DFT results

[PBEsol] Pt2PTe3 (P-3m1): E_f = -0.32 eV per atom